First-principles data

| compound | system | functional | remark | isotropic component of the tin-119 hyperfine tensor [MHz] | ¹¹⁹Sn dipolar hyperfine coupling T (A∥ = a_iso + 2T) [MHz] |
|---|---|---|---|---|---|
| rutile tin dioxide | (Al_Sn–F_O) defect complex, charge +1, spin 1/2, about Cs symmetry, nucleus: Sn with 6 O at 2.06 to 2.07 Å, 4.62 Å from the atom with the most spin | DD-PBE0 on HSE06 geometries | the isotropic part lacks core polarization | 14.3 | 0.36 |